ωB97M-V//r2SCAN+rVV10 predicts that the reaction O-H* + MoO2Cl2 → O-MoO2Cl* + HCl at a full inhibitor layer of (dimethylamino)trimethylsilane (bound by SiMe3(NMe2) + H* → SiC3H9* + C2H7N; 3.1 per nm²), less one molecule per cell, on hydroxylated monoclinic HfO2(-111), with 2.3 terminal OH and 2.3 bridging OH per nm² (1.31 nm² cell) (remark: not checked against measurements; the reference layer relaxed to a lower form) has a reaction energy with the products still adsorbed, referenced to the separated reactants of -1.13 eV and an overall energy change of reaction from isolated reactants to isolated products of -0.92 eV.

rev-vdW-DF2//r2SCAN+rVV10 predicts that the reaction RuEt(CO)2* + H2 → RuH(CO)2* + C2H6 on hydroxylated monoclinic ZrO2(-111), with 4.5 bridging OH per nm², carrying the product of O-H* + RuCpEt(CO)2 → O-RuEt(CO)2* + CpH (lateral cell area: 1.33 nm²) (remark: not checked against measurements; the reference surface relaxed to a lower form) has a reaction energy with the products still adsorbed, referenced to the separated reactants of -0.63 eV, an overall energy change of reaction from isolated reactants to isolated products of -0.36 eV, a ΔEr for non-interacting reactants going to non-interacting products, with the surface annealed of -0.65 eV and a by-product desorption energy of 0.28 eV.

rev-vdW-DF2//r2SCAN+rVV10 gives the reaction CoCp2 → C10H9Co* + H* (by C-H scission; CoCp2 = bis(cyclopentadienyl)cobalt) on clean tungsten (110) surface (lateral cell area: 1.13 nm²) (remark: not checked against measurements) a reaction energy with the products still adsorbed, referenced to the separated reactants of -4.45 eV.

optB88-vdW//r2SCAN+rVV10 gives the reaction Si-H* + HfCl4 → Si-HfCl3* + HCl on H/Si(110) (1 H on each first-layer Si) (lateral cell area: 1.25 nm²) (remark: not checked against measurements) a reaction energy with the products still adsorbed, referenced to the separated reactants of 1.26 eV, an overall energy change of reaction from isolated reactants to isolated products of 1.50 eV and a by-product desorption energy of 0.24 eV.

rev-vdW-DF2//r2SCAN+rVV10 gives the reaction Hf(NEtMe)4 → C12H31HfN4* + H* (by C-H scission, on the surface's metal atoms; Hf(NEtMe)4 = tetrakis(ethylmethylamido)hafnium) on clean distorted cubic-phase TaN(100) (lateral cell area: 1.54 nm²) (remark: not checked against measurements; a structure isn't fully relaxed; its electronic state is in doubt; the ideal slab's distortion is peculiar to this cell) an energy of the adsorbed products relative to the separated reactants, with surface annealing of -3.66 eV.

r2SCAN+rVV10 predicts that the reaction O-H* + MoO2Cl2 → O-MoO2Cl* + HCl at a full inhibitor layer of 3-hexyne (bound by hexyne + H* → C6H11*; 2.8 per nm²), less one molecule per cell, on wurtzite CoO(0001) with 5.7 bridging OH per nm² (a model of cobalt's native oxide) (1.40 nm² cell) (remark: not checked against measurements; other bonds change too) has a reaction energy with the products still adsorbed, referenced to the separated reactants of -1.80 eV and an overall energy change of reaction from isolated reactants to isolated products of -1.69 eV.

rev-vdW-DF2//r2SCAN+rVV10 gives the reaction O-H* + Ni(dmap)2 → O-Ni(dmap)* + Hdmap (Ni(dmap)2 = bis(1-dimethylamino-2-propoxo)nickel) on methylated amorphous SiO2 (a model of SiOCH), with 2.8 Si-CH3 and 1.4 OH per nm² (1.45 nm² cell) (remark: not checked against measurements; one patch of a glass that a learned potential made; the slab may have a lower form) a reaction energy with the products still adsorbed, referenced to the separated reactants of -0.44 eV, an overall energy change of reaction from isolated reactants to isolated products of 0.55 eV and a by-product desorption energy of 0.99 eV.

rev-vdW-DF2//r2SCAN+rVV10 gives the reaction HfCp(NMe2)3 → Hf(C5H5)(NMe2)2* + NMe2* (HfCp(NMe2)3 = (cyclopentadienyl)tris(dimethylamido)hafnium) on hydroxylated hexagonal La2O3(0001) (10.0 OH/nm²) (lateral cell area: 1.20 nm²) (remark: not checked against measurements; the slab has a lower form; the surface has many forms, and lower ones may exist) a reaction energy with the products still adsorbed, referenced to the separated reactants of -1.55 eV.

rev-vdW-DF2//r2SCAN+rVV10 gives the reaction Co(CO)3(NO) → Co(CO)3* + NO* at a full inhibitor layer of butanethiol (bound by BuSH → C4H9S* + ½ H2; 6.1 per nm²), less one molecule per cell, on clean copper (111) surface (lateral cell area: 1.48 nm²) (remark: not checked against measurements) a reaction energy with the products still adsorbed, referenced to the separated reactants of 1.34 eV.

optB88-vdW//r2SCAN+rVV10 predicts that the reaction C7H5O2* + H* → PhCOOH at a full inhibitor layer of benzoic acid (bound by PhCOOH + OH* → C7H5O2* + H2O; 4.5 per nm²) on amorphous Al2O3 with 7.2 OH per 100 Å² of surface (lateral cell area: 1.11 nm²) (remark: r2SCAN+rVV10 missed its lab check on layers' densities and losses; one patch of a glass that a learned potential made; the slab has a lower form) has a reaction energy to the adsorbed products of 1.00 eV, a reaction energy to the separated products of 1.70 eV and a by-product desorption energy of 0.69 eV.

HSE06-D3(BJ)//r2SCAN+rVV10 gives the reaction O-H* + Ru(EtCp)2 → O-Ru(EtCp)* + EtCpH (Ru(EtCp)2 = bis(ethylcyclopentadienyl)ruthenium) at a full inhibitor layer of butanethiol (bound by BuSH + OH* → C4H9S* + H2O; 4.1 per nm²), less one molecule per cell, on Mo native oxide, modeled as a-MoO3 with 4.1 OH/nm² (lateral cell area: 1.46 nm²) (remark: not checked against measurements; a spectator ligand has slipped on or left its metal; its electronic state is in doubt; one patch of a glass that a learned potential made; other bonds change too) a reaction energy with the products still adsorbed, referenced to the separated reactants of 1.06 eV.

HSE06-D3(BJ)//r2SCAN+rVV10 gives the reaction Ge-H* + MoCl5 → Ge-MoCl4* + HCl at a full inhibitor layer of (dimethylamino)trimethylsilane (bound by SiMe3(NMe2) + H* → SiC3H9* + C2H7N; 3.3 per nm²), less one molecule per cell, on Si0.5Ge0.5(100) with Si–Ge dimers each carrying OH on the Si and H on the Ge, the OH alternating sides along the row (lateral cell area: 1.22 nm²) (remark: not checked against measurements; one random arrangement of the alloy) an overall energy change of reaction from isolated reactants to isolated products of -0.47 eV.

ωB97M-V//r2SCAN+rVV10 predicts that the reaction O-[C3H9Si]* + Hf(NMe2)4 → O-Hf(NMe2)3* + [C3H9Si]NMe2 (Hf(NMe2)4 = tetrakis(dimethylamido)hafnium) at a full inhibitor layer of (dimethylamino)trimethylsilane (bound by SiMe3(NMe2) + H* → SiC3H9* + C2H7N; 2.5 per nm²), less one molecule per cell, on amorphous Si2N2O substrate exposing 1.7 NH2, 3.4 OH and 3.4 NH sites per square nanometer (lateral cell area: 1.18 nm²) (remark: not checked against measurements; its edge-sharing tetrahedra may be unusually reactive; one patch of a glass that a learned potential made; the slab has a lower form) has a reaction energy with the products still adsorbed, referenced to the separated reactants of -0.53 eV and an overall energy change of reaction from isolated reactants to isolated products of -0.71 eV.

RPBE//r2SCAN+rVV10 gives the reaction MoO2(acac)2 → C10H13MoO6* + H* (by C-H scission, on the surface's metal atoms; MoO2(acac)2 = bis(acetylacetonato)dioxomolybdenum) on bare TiN(100) (1.78 nm² cell) (remark: not checked against measurements) a reaction energy with the products still adsorbed, referenced to the separated reactants of -1.04 eV.

rev-vdW-DF2//r2SCAN+rVV10 gives the reaction [C2H5S]* + Hf(NMe2)4 → NMe2* + [C2H5S]Hf(NMe2)3 (Hf(NMe2)4 = tetrakis(dimethylamido)hafnium) at a full inhibitor layer of diethyl disulfide (bound by Et2S2 → 2 C2H5S*; 2.5 per nm²), less one molecule per cell, on clean ruthenium (0001) surface (lateral cell area: 1.57 nm²) (remark: not checked against measurements) a reaction energy with the products still adsorbed, referenced to the separated reactants of -0.06 eV.

rev-vdW-DF2//r2SCAN+rVV10 predicts that the reaction Hf(NMe2)4 → Hf(NMe2)3* + NMe2* (Hf(NMe2)4 = tetrakis(dimethylamido)hafnium) on clean rhodium (111) surface (lateral cell area: 0.99 nm²) (remark: not checked against measurements; its electronic state is in doubt; r2SCAN+rVV10's magnetism here may be an artefact) has a reaction energy with the products still adsorbed, referenced to the separated reactants of -2.60 eV.

r2SCAN+rVV10 predicts that the reaction HfCp(NMe2)3 → Hf(NMe2)3* + C5H5* (HfCp(NMe2)3 = (cyclopentadienyl)tris(dimethylamido)hafnium) on bare NiAl(110) (0.92 nm² cell) (remark: not checked against measurements) has an energy of the adsorbed products relative to the separated reactants, with surface annealing of -1.33 eV.

ωB97M-V//r2SCAN+rVV10 gives the reaction N-H* + Ru(tmm)(CO)3 → N-Ru(CO)3(tmm·H)* (Ru(tmm)(CO)3 = tricarbonyl(trimethylenemethane)ruthenium) at a full inhibitor layer of phenol (bound by phenol → C6H5O* + H*; 1.7 per nm²) on amorphous Si3N4 with 4.3 NH2 and 4.3 NH per 100 Å² of surface (lateral cell area: 1.16 nm²) (remark: not checked against measurements; its edge-sharing tetrahedra may be unusually reactive; one patch of a glass that a learned potential made; the slab has a lower form) a reaction energy with the products still adsorbed, referenced to the separated reactants of 0.23 eV.

r2SCAN+rVV10 predicts that the reaction MoCl5 → MoCl4* + Cl* at a full inhibitor layer of butanethiol (bound by BuSH → C4H9S* + ½ H2; 5.0 per nm²) on (110)-oriented Mo with a (2×1) superstructure of O in threefold hollows (one O per two surface Mo atoms) (lateral cell area: 1.82 nm²) (remark: not checked against measurements; includes a rearrangement of the surface) has a reaction energy with the products still adsorbed, referenced to the separated reactants of -0.86 eV.

r2SCAN+rVV10 gives the reaction Ge-H* + HfCl4 → Ge-Cl* + HfHCl3 on Ge(100) (2×1) reconstructed surface with every dimer atom capped by one H (lateral cell area: 1.28 nm²) (remark: not checked against measurements) a reaction energy with the products still adsorbed, referenced to the separated reactants of 0.54 eV, an overall energy change of reaction from isolated reactants to isolated products of 1.34 eV and a by-product desorption energy of 0.80 eV.

r2SCAN+rVV10 gives the reaction Ru(EtCp)2 → Ru(EtCp)* + EtCp* (Ru(EtCp)2 = bis(ethylcyclopentadienyl)ruthenium) at a full inhibitor layer of trimethoxy(propyl)silane (bound by Si(nPr)(OMe)3 → SiC6H15O3* + ½ H2; 1.4 per nm²) on clean cobalt (0001) surface (lateral cell area: 1.47 nm²) (remark: not checked against measurements) a reaction energy with the products still adsorbed, referenced to the separated reactants of -0.90 eV.

r2SCAN+rVV10 gives the reaction [C4H10O3P]* + Ru(tmm)(CO)3 → [C4H10O3P]Ru(tmm)(CO)2* + CO (Ru(tmm)(CO)3 = tricarbonyl(trimethylenemethane)ruthenium) at a full inhibitor layer of butylphosphonic acid (bound by BuPO3H2 → PC4H10O3* + ½ H2; 4.8 per nm²), less one molecule per cell, on clean platinum (111) surface (lateral cell area: 1.67 nm²) (remark: not checked against measurements; the reference layer relaxed to a lower form) a reaction energy with the products still adsorbed, referenced to the separated reactants of 0.88 eV and an overall energy change of reaction from isolated reactants to isolated products of 1.10 eV.

ωB97M-V//r2SCAN+rVV10 gives the reaction Si-H* + Hf(MeCp)2Me(OMe) → Si-OMe* + HfH(MeCp)2Me (Hf(MeCp)2Me(OMe) = methoxo(methyl)bis(methylcyclopentadienyl)hafnium) on (0001)-oriented 4H-SiC whose topmost Si atoms each carry one chemisorbed H (lateral cell area: 0.98 nm²) (remark: not checked against measurements; on the hexagonally stacked one of this polytype's two terraces) a reaction energy with the products still adsorbed, referenced to the separated reactants of -0.45 eV, an overall energy change of reaction from isolated reactants to isolated products of 0.36 eV and a by-product desorption energy of 0.82 eV.

rev-vdW-DF2//r2SCAN+rVV10 predicts that the reaction MoH2(C5H5)* + H2 → MoH3* + CpH on AlN(0001), with NH2 on three in four of the top Al atoms and NH3 on the rest, carrying the product of N-H* + MoCp2H2 → N-MoH2(C5H5)* + CpH (lateral cell area: 1.00 nm²) (remark: not checked against measurements; the polar slab has an unscreened field; the precursor's own reaction is doubtful) has a reaction energy with the products still adsorbed, referenced to the separated reactants of -0.10 eV, an overall energy change of reaction from isolated reactants to isolated products of 2.49 eV and a by-product desorption energy of 2.59 eV.